Computed values

| formula | case | method | remark | result |
|---|---|---|---|---|
| inward transport of atomic oxygen at the ZrSi2 (021) facet terminated by silicon | axes c < a < b, the most weakly bound atom of an adsorbed layer of 9.8 O atoms/nm² (6 per cell), with the others left on the surface, from its most stable site on the surface to that up to 2.58 Å deep | RPBE + harmonic transition-state theory on rescaled rev-vdW-DF2 geometries and vibrations | not checked against measurements; magnetic, but relaxed without spin | log10 of the rate constant in s⁻¹ (200 °C) 3.1; log10 of the rate constant in s⁻¹ (300 °C) 4.9; log10 of the rate constant in s⁻¹ (400 °C) 6.1 |
| organosilicate glass (SiCOH) with one methyl group to each Si (modelled as Si22C22O33H66) | reaction Si-O + CH3OH → Si-OCH3 + H-O of one molecule with one Si-O bond, at one 1.63 Å bond picked as typical, with the attacked Si bonded to 3 O and 1 C, and the leaving O to 2 Si at an angle of 130° to the bond | transition-state theory on r2SCAN+rVV10 | not checked against measurements; the glass is a bond-switching model; may be several orders of magnitude too high; no tunnelling or back reaction | log10 of the rate constant in s⁻¹ (once the molecule is beside the bond, 25 °C) -18.4; log10 of the rate per bond in s⁻¹ (in equilibrium with the gas at 1 bar, 25 °C) -19.5 |
| bulkward diffusion of H at δ-Ni2Si(100) (Ni termination) | axes b < a < c, the most weakly bound atom of an adsorbed layer of 9.6 H atoms/nm² (5 per cell), with the others left on the surface, from its most stable site on the surface to that up to 2.15 Å deep, no tunneling | rev-vdW-DF2 + harmonic transition-state theory | not checked against measurements; metastable, as a structure with two adatoms bonded lies lower | log10 of the rate constant in s⁻¹ (200 °C) 0.1; log10 of the rate constant in s⁻¹ (300 °C) 2.4; log10 of the rate constant in s⁻¹ (400 °C) 4.0 |
| non-crystalline SiBCN with 8 atom % H (represented by Si28B24N54C8H10) | reaction B-C + HBr → B-Br + H-C of one molecule with one B-C bond, at one 1.61 Å bond picked for a low transition state and for a low product, with the attacked B bonded to 2 N and 1 C, and the leaving C to 4 B at angles of 109°, 111° and 118° to the bond | transition-state theory on r2SCAN+rVV10 | not checked against measurements; the glass is a bond-switching model; this glass's gap and easiest reactions may be those of defects; no tunnelling or back reaction | log10 of the rate constant in s⁻¹ (once the molecule is beside the bond, 400 °C) -3.1; log10 of the rate per bond in s⁻¹ (in equilibrium with the gas at 1 bar, 400 °C) -4.8; log10 of the rate constant in s⁻¹ (once the molecule is beside the bond, 900 °C) 3.6; log10 of the rate per bond in s⁻¹ (in equilibrium with the gas at 1 bar, 900 °C) -0.2 |
| phosphorus ingress at the Si/Ti-terminated (210) face of TiSi | axes b < c < a, 1.0 P atoms/nm², from its most stable site on the surface to that up to 2.15 Å deep | rev-vdW-DF2 + harmonic transition-state theory | not checked against measurements; a lower route may have been missed; the saddle leads to a state with a displaced host atom | log10 of the rate constant in s⁻¹ (200 °C) -18.1; log10 of the rate constant in s⁻¹ (300 °C) -12.8; log10 of the rate constant in s⁻¹ (400 °C) -9.0 |
| migration of the H atom deeper into Mo at its (100) surface | the most weakly bound atom of an adsorbed layer of 15.1 H atoms/nm² (12 per cell), with the others left on the surface, from its most stable site on the surface to that up to 2.15 Å deep, no tunneling | rev-vdW-DF2 + harmonic transition-state theory | not checked against measurements | log10 of the rate constant in s⁻¹ (200 °C) 0.2; log10 of the rate constant in s⁻¹ (300 °C) 2.4; log10 of the rate constant in s⁻¹ (400 °C) 4.0 |
| subsurface H migration toward the (10-11) surface of Ru | 1.5 H atoms/nm², from its most stable site 2.15 to 4.3 Å deep to that up to 2.15 Å deep, no tunneling | r2SCAN+rVV10 + harmonic transition-state theory on rescaled rev-vdW-DF2 geometries and vibrations | the same calculation in rev-vdW-DF2 missed its lab check | log10 of the rate constant in s⁻¹ (200 °C) 6.8; log10 of the rate constant in s⁻¹ (300 °C) 7.9; log10 of the rate constant in s⁻¹ (400 °C) 8.7 |
| outward diffusion of N at the Si/Ti-terminated C54-TiSi2(131) surface | axes a < b < c, the most weakly bound atom of an adsorbed layer of 9.5 N atoms/nm² (7 per cell), with the others left on the surface, from its most stable site up to 2.15 Å deep to that on the surface | r2SCAN+rVV10 + harmonic transition-state theory on rescaled rev-vdW-DF2 geometries and vibrations | not checked against measurements; the layer reconstructs the surface, and other reconstructions may be lower; a lower route may have been missed | log10 of the rate constant in s⁻¹ (200 °C) -11.2; log10 of the rate constant in s⁻¹ (300 °C) -7.0; log10 of the rate constant in s⁻¹ (400 °C) -4.0 |
| fluorosilicate glass (SiOF) with 7% F (modelled as Si36F8O68) | reaction Si-O + H2S → Si-SH + H-O of one molecule with one Si-O bond, at one 1.62 Å bond picked as typical, with the attacked Si bonded to 4 O, and the leaving O to 2 Si at an angle of 142° to the bond | transition-state theory on r2SCAN+rVV10 | not checked against measurements; the glass is a bond-switching model; may be several orders of magnitude too high; no tunnelling or back reaction | log10 of the rate constant in s⁻¹ (once the molecule is beside the bond, 25 °C) -33.0; log10 of the rate per bond in s⁻¹ (in equilibrium with the gas at 1 bar, 25 °C) -33.1 |
| oxygen diffusion toward the stepped Rh(211) surface from below | the most weakly bound atom of an adsorbed layer of 5.6 O atoms/nm² (4 per cell), with the others left on the surface, from its most stable site 2.15 to 4.3 Å deep to that up to 2.15 Å deep | BEEF-vdW + harmonic transition-state theory on rescaled rev-vdW-DF2 geometries and vibrations | not checked against measurements | log10 of the rate constant in s⁻¹ (200 °C) 2.7; log10 of the rate constant in s⁻¹ (300 °C) 4.6; log10 of the rate constant in s⁻¹ (400 °C) 5.8 |
| a-As2Se3 | reaction As-Se + H2 → As-H + H-Se of one molecule with one As-Se bond, at one 2.46 Å bond picked as typical, with the attacked As bonded to 3 Se, and the leaving Se to 1 Se and 1 As at an angle of 108° to the bond | transition-state theory on r2SCAN+rVV10 | not checked against measurements; a learned potential made the glass; other bonds change too; may be several orders of magnitude too high; no tunnelling or back reaction | log10 of the rate constant in s⁻¹ (once the molecule is beside the bond, 25 °C) -9.1; log10 of the rate per bond in s⁻¹ (in equilibrium with the gas at 1 bar, 25 °C) -25.0 |
| a-ZrO2 | reaction Zr-O + CH3OH → Zr-OCH3 + H-O of one molecule with one Zr-O bond, at one 2.02 Å bond picked for a low transition state, with the attacked Zr bonded to 6 O, and the leaving O to 3 Zr at angles of 130° and 132° to the bond | transition-state theory on r2SCAN+rVV10 | not checked against measurements; a learned potential made the glass; other bonds change too; the search is unsure in glasses with a metal; the attacked bond doesn't fully break; no tunnelling or back reaction | log10 of the rate constant in s⁻¹ (once the molecule is beside the bond, 400 °C) 8.1; log10 of the rate per bond in s⁻¹ (in equilibrium with the gas at 1 bar, 400 °C) -4.8; log10 of the rate constant in s⁻¹ (once the molecule is beside the bond, 900 °C) 10.2; log10 of the rate per bond in s⁻¹ (in equilibrium with the gas at 1 bar, 900 °C) -1.4 |